First-principles data

r2SCAN gives hexagonal Ta<sub>3</sub>AsTe<sub>3</sub> (space group P6<sub>3</sub>/m, no. 176) a magnetic moment per atom of 0.0 μB per atom. r2SCAN predicts that tetragonal La<sub>2</sub>Ru<sub>4</sub>BP<sub>3</sub> (space group P4mm, no. 99) has a magnetic moment per atom of 0.0 μB per atom. r2SCAN+rVV10 gives monoclinic Ca<sub>5</sub>Hg<sub>3</sub>O<sub>4</sub>Br<sub>8</sub> (space group Pm, no. 6) a magnetic moment per atom of 0.0 μB per atom. r2SCAN+rVV10 gives GeBrF (space group Pna21) a magnetic moment per atom of 0.0 μB per atom.